{"formula": "L11 NiCu(10-10) surface", "sg": "R-3m, no. 166", "case": "d_slab = 5.7 Å", "xc": "DFT (PBEsol)", "remark": "doubtful", "degree of spin polarisation around EF [%]": -59.51}